crystal, space group, theory, remark, formation energy from the elements [eV/atom]
EuSnF7, P21, GGA-PBEsol, -, -3.02
AgInSeTe, Cc, WC, doubtful: it includes the strain energy of another functional's geometry, -0.25